DFT results

formula & space group & case & functional & remark & result \\
\hline
Sc4AsSbBi2 & P2/m & - & r2SCAN+D3(BJ)-ATM & - & density of states N(E) averaged over approximately E$_{F}$ ± 0.4 eV 0.195 states/eV per atom \\
tetragonal Ge2 Hf2 Ti1 & P4/mbm & neutral N at an interstitial site, 30-atom simulation cell & vdW-DF3-opt1 & - & density of states N(E) averaged over approximately E$_{F}$ ± 0.4 eV 0.632 states/eV per atom \\
La2Cu3Ga4Al & P-4m2 & Hf substituting for La, 1 in 8 & HSE06 & - & density of states N(E) averaged over approximately E$_{F}$ ± 0.4 eV 0.357 states/eV per atom \\
tetragonal Nb1 O6 Ta2 & P4$_{2}$/mnm & Fe-on-Nb substitution, substitution level 1/4 & GGA-PBEsol & - & density of states N(E) averaged over approximately E$_{F}$ ± 0.4 eV 0.286 states/eV per atom; spin polarization P close to the Fermi level -18.77 %; net magnetic moment of the simulation cell (spin only) 3.066 μ_B; largest on-site spin moment 3.112 μ_B \\
hexagonal Co3 Ir3 Mo1 W1 & P$\bar{6}$m2 & Pd-on-Co substitution, substitution level 1/9 & r²SCAN & - & density of states N(E) averaged over approximately E$_{F}$ ± 0.4 eV 0.550 states/eV per atom; spin polarization P close to the Fermi level -0.71 %; net magnetic moment of the simulation cell (spin only) 10.55 μ_B; largest on-site spin moment 1.603 μ_B \\
tetragonal Se1 Si1 Y2 & P4/mmm & neutral B at an interstitial site, 32-atom simulation cell & r²SCAN & - & density of states N(E) averaged over approximately E$_{F}$ ± 0.4 eV 0.248 states/eV per atom \\
tetragonal Au1 In3 Pd12 & P4/mmm & neutral Pd monovacancy (site 5 of 5), 32-atom simulation cell & r²SCAN & - & density of states N(E) averaged over approximately E$_{F}$ ± 0.4 eV 0.721 states/eV per atom \\
trigonal Hf1 O9 Sr3 V2 & P$\bar{3}$m1 & neutral O monovacancy (next to 2 V), 30-atom simulation cell & GGA-PBEsol & - & density of states N(E) averaged over approximately E$_{F}$ ± 0.4 eV 0.297 states/eV per atom; spin polarization P close to the Fermi level 65.95 %; net magnetic moment of the simulation cell (spin only) 5.923 μ_B; largest on-site spin moment 1.129 μ_B \\
6H-BaRuO3 & P63/mmc & As substituting for O (site 1 of 2), 1 in 18 & HSE06 & - & density of states N(E) averaged over approximately E$_{F}$ ± 0.4 eV 0.280 states/eV per atom \\
Hf2Ta4NbC7 & I4mm & B substituting for C (site 7 of 7), 14.3% B & vdW-DF-cx & - & density of states N(E) averaged over approximately E$_{F}$ ± 0.4 eV 0.299 states/eV per atom \\
Ti2TaSi6 & C222 & - & WC & - & density of states N(E) averaged over approximately E$_{F}$ ± 0.4 eV 0.316 states/eV per atom \\
orthorhombic Cd1 Hf1 Mg1 Zn1 & Pmmm & - & GAM & - & density of states N(E) averaged over approximately E$_{F}$ ± 0.4 eV 0.441 states/eV per atom; mixing energy relative to MgHfZn$_{2}$ and MgHfCd$_{2}$ in the P4/mmm structure 27.59 meV/atom \\
hexagonal Al1 In1 Mg4 Pt2 & P$\bar{6}$m2 & Zn-on-In substitution, substitution level 1/4 & vdW-DF & doubtful & density of states N(E) averaged over approximately E$_{F}$ ± 0.4 eV 0.317 states/eV per atom \\
monoclinic C1 Se5 Y6 & C2/m & - & r²SCAN & - & density of states N(E) averaged over approximately E$_{F}$ ± 0.4 eV 0.398 states/eV per atom \\
2H-NbS2 & P63/mmc & Re substituting for Nb, 12.5% Re & vdW-DF2 & doubtful: the cells may differ in a second way, such as a distortion that only some of them made, so their differences needn't come from the stated change & density of states N(E) averaged over approximately E$_{F}$ ± 0.4 eV 0.566 states/eV per atom \\
tetragonal Co5 Nb1 Ni1 Ta1 & P4/mmm & neutral Co monovacancy (next to 8 Co and 4 Nb), 32-atom simulation cell & GGA-PBEsol & - & density of states N(E) averaged over approximately E$_{F}$ ± 0.4 eV 0.962 states/eV per atom; spin polarization P close to the Fermi level -21.09 %; net magnetic moment of the simulation cell (spin only) 5.678 μ_B; largest on-site spin moment 0.444 μ_B \\